First-principles data

Calculations on the (11-20) surface of NiPt (space group P-6m2) (9.4 Å film) with GGA-PBEsol yield an average nearest-neighbor distance of 2.490 Å, a film thickness measured between the outermost atomic centers of 7.914 Å and a minimum interatomic distance of 2.406 Å.

With HSE, we obtain for Ge incorporated on the Si sublattice (Ge_Si) (site 1 of 2) in HfZrSi₂O₈ (space group I-4m2) (site fraction 1/6) a calculated widest gap in the density of states around E_F of 6.426 eV and a calculated highest occupied to lowest unoccupied eigenvalue gap of 6.426 eV.

With PET-MAD-S 1.6 (machine-learned potential), we obtain for HfTiC₂ (space group P4/mmm) an average volume per atom of 11.4 A^3/atom.

With GGA-PBEsol, we obtain for BaSrTiSnO6 (space group I-4) (remark: doubtful) an electron band mass of 0.58 m₀.

With PBE0@PBE, we obtain for CuPt-type InGaP₂ (11-20) (8.0 Å thick layer) an electron affinity χ of 3.35 eV.

With LDA, we obtain for MgCd₂PAs (11-20) (space group P3m1) (4.2 Å thick layer) an ionization potential of 5.09 eV.

Calculations on a substitutional Si dopant (Si_Ge) in Ge (site fraction 1/32) with r²SCAN yield a DOS near E_F (about ±0.4 eV) of 0.015 states/eV per atom.

Calculations on Ru incorporated on the Nb sublattice (Ru_Nb) in VNbAs₂Cl₂ (space group P2/m) (site fraction 1/4) with GGA-PBEsol yield a substitution energy of 1.28 eV.

With r²SCAN, we obtain for MgCoGeO4 (space group Imma) a largest local magnetic moment (spin contribution) of 2.427 μ_B.

Calculations on a 2D form of Ga₃SeS₂ (space group C2/m) (1L nanosheet) with r2SCAN+rVV10 yield a calculated minimum vertical band gap of 2.771 eV.

With GGA-PBEsol, we obtain for the (10-10) surface of wurtzite HgTe (space group P63mc) (4.0 Å film) an ionization potential of 5.03 eV. When HgTe (F-43m) is measured, the ionisation energy is 5.5 eV (photoelectric threshold).

Calculations on TaTi₂NbO₈ (space group Pmmm) with MACE-MPA-0 (machine-learned potential) (remark: doubtful: the cell and its end members may not have kept one structure) yield a mixing enthalpy with respect to Pmmm TaNb₃O₈ and Pmmm TaTi₃O₈ of -0.394 meV per atom.

With GGA-PBE, we obtain for NiCuAl3 (space group P3m1) an average volume per atom of 14.4 A^3/atom.

With GGA-PBEsol, we obtain for a neutral Ta-on-Al antisite defect (Ta_Al) (site 1 of 2) in TaTiAl₆ (space group P-6m2) (24-atom supercell, referenced to the pure elements) a formation energy E_f of 0.12 eV.

With r2SCAN+D3(BJ), we obtain for vanadium incorporated on the Ti sublattice (site 7 of 7) in HfTi₇Si₈ (space group Pm) (site fraction 1/14) a DOS near E_F (about ±0.4 eV) of 0.380 states/eV per atom.

Calculations on Mo₃WSi₈ (0 1 0) (space group Immm) (7.9 Å thick layer) with WC (remark: doubtful: it includes the strain energy of another functional's geometry) yield a specific surface energy of 2.55 J m-2.

Calculations on polar orthorhombic HfO₂ (1 0 0) (space group Pca2₁) (10.4 Å thick layer) with GGA-PBEsol (remark: doubtful: the cells may differ in a second way, such as a distortion that only some of them made, so their differences needn't come from the stated change) yield a specific surface energy of 1.60 J m-2.

Calculations on LiGa (space group Fd-3m) with GGA-PBEsol yield a DOS near E_F (about ±0.4 eV) of 0.202 states/eV per atom.

With rev-vdW-DF2, we obtain for YSc₄N₅ (1 0 0) (space group C2/m) (9.4 Å thick layer) an ionization potential of 4.06 eV.

Calculations on Mg₃B₂O₆ (space group Pnnm) with GGA-PBE (remark: doubtful: it includes the strain energy of another functional's geometry) yield an E_f of -2.64 eV/atom.

With r²SCAN, we obtain for Hf₃CrN₄ (space group P4/mmm) a unit cell dimension a of 3.163 Å, a unit cell dimension c of 8.861 Å, a density of 12.05 g/cc, an average nearest-neighbor distance of 2.155 Å and a mean bond length at the Hf site for 6-fold coordination of 2.237 Å.

With GGA-PBE, we obtain for a neutral Sb-on-As antisite defect (Sb_As) (site 1 of 2) in Mg₆As₂BiSb (space group C2) (30-atom supercell, referenced to the pure elements) a formation energy E_f of 0.66 eV.

Calculations on a (0001) slab of MgAl₂ (~7 Å thick ({111} of the parent cubic lattice), outermost Al replaced by Tl) with GGA-PBE yield a calculated band gap of 0.00 eV.

Calculations on rock salt AgCl (0 0 1) (space group Fm-3m) (16.8 Å thick layer) with HSE06@PBE yield an ionization potential of 6.71 eV. Measurements on AgCl (Fm-3m) find an ionisation energy of 7.55 eV (UPS).